Crystal	Space group	Method	Mass density [g/cm3]	Energy relative to competing phases [meV/atom]	Cohesive energy of the solid [eV per atom]	Density of states at the Fermi energy [per eV per atom]
MoAl₂	I4/mmm	r2SCAN	5.48	254	4.38	0.89